With WC, we obtain for L12 Co3Ti [Pm-3m, No. 221] (under biaxial strain of +3% in the (110) plane, other dimensions fixed) a magnetic moment of 0.69 Bohr magnetons per atom. With PET-OMAD-S+D3(BJ) (machine-learned potential), we obtain for Al2Cd2Se3Te2 [P-3m1, No. 164] a G_VRH of 19.15 GPa, an E_VRH of 50.38 GPa, an elastic stiffness c11 of 78.86 GPa, an elastic stiffness c12 of 34.92 GPa, an elastic stiffness c13 of 27.19 GPa and an elastic stiffness c33 of 73.51 GPa. With SOGGA, we obtain for Cu3PTe4 [I-42m, No. 121] a ΔEf of 0.06 eV/atom. Calculations on C3NbSi2 [P3m1, No. 156] (at p = 6 GPa) with r2SCAN meta-GGA yield a DOS within ~0.4 eV of EF of 0.203 states/eV per atom. Calculations on C8H8Br4 [P21/c] (at 1.5 GPa) with PET-OMat-S+D3(BJ) (machine-learned potential) yield a lowest optical-branch frequency at the BZ center (negative for an imaginary mode) of 29.12 cm^-1. Calculations on PbCa2NP [P4/mmm] with r2SCAN meta-GGA yield a ΔEf of -0.64 eV/atom. With DFT-LDA, we obtain for TiZrSnS6 [R-3] (R-3 order with 0% unlike pairs) (remark: doubtful: it includes the strain energy of another functional's geometry) a configurational energy (R3 ordering taken as zero) of -8.285 meV atom⁻¹. With GGA-PBEsol, we obtain for AsMnMo [P4/nmm, No. 129] (+3% strain along [100], no Poisson relaxation) a magnetic moment of 0.00 Bohr magnetons per atom. With r2SCAN meta-GGA, we obtain for BSnZr2 [R-3m, No. 166] (remark: doubtful) an avg. Fermi velocity vF of 6.058 10⁵ m/s. Calculations on AlTiZn [P63/mmc, No. 194] (uniaxial strain ε = +1% along [1-100]) with BLYP (remark: doubtful) yield a DOS within ~0.2 eV of EF of 0.524 states/eV per atom. With GGA-PBEsol, we obtain for V3WGe8 [Immm] a calculated Eg of 0.00 eV. With BEEF-vdW, we obtain for GeNi2Pd2Ta [P4mm, No. 99] a mean atomic volume of 15.0 Å³ per atom. With r2SCAN+D3(BJ), we obtain for C4H9NO4Se [Pc] (at 3 GPa) a mean atomic volume of 8.5 Å³ per atom. With HSE06 hybrid DFT, we obtain for Ag2BrClI4 [Pm, No. 6] a calculated Eg of 2.36 eV. With r2SCAN+D3(BJ), we obtain for Mo3SSe7Ti [Cm, No. 8] (at p = 4 GPa) a maximum first-shell Se–neighbour separation r_max of 2.588 angstrom and a dilatation ΔV/V of -6.784 %. With MACE-MPA-0 (machine-learned potential), we obtain for AlGaPTa6 [P-6, No. 174] a compression modulus of 200 GPa. With HSE06 hybrid DFT, we obtain for Mg2O8Sb2Sr [R-3, No. 148] (+0.75% biaxial strain parallel to (0001)) a calculated Eg of 3.67 eV. With r2SCAN+D3(BJ), we obtain for C5H11NO2 [P21/c] (at 6 GPa) a lowest optical-branch frequency at the BZ center (negative for an imaginary mode) of 60.39 cm^-1. Calculations on Co6TaTi5 [Cmmm, No. 65] with BEEF-vdW yield a magnetic moment of 0.52 Bohr magnetons per atom. Calculations on FeTa3 [Pm-3n, No. 223] with r2SCAN meta-GGA yield a mass per unit volume of 15.41 g/cc, a mean NN distance of 2.601 angstrom, a lattice parameter a of 5.053 angstrom and a mean bond length between the Fe site and its 12 nearest neighbours of 2.825 angstrom. With GGA-PBEsol, we obtain for Ir2Si2Sr [I4/mmm, No. 139] (uniaxial strain ε = -3% along [100]) a mean atomic volume of 17.3 Å³ per atom. Calculations on Pb4S2Se3Sn [R-3m, No. 166] (-2% biaxial strain parallel to (0001)) with GGA-PBEsol yield an elastic strain energy of 5.473 meV atom⁻¹ and a mean in-plane stress σ∥ (positive = tensile) of -1.622 GPa. With r2SCAN meta-GGA, we obtain for CrN4NbTi2 [C2/m, No. 12] a DOS within ~0.2 eV of EF of 0.524 states/eV per atom, a spin polarization ratio near the Fermi energy of 25.98 % and a largest on-site spin moment of 2.331 Bohr magnetons. Calculations on MgCd5Se3Te3 [Pm] with r2SCAN-L yield a mean atomic volume of 31.8 Å³ per atom.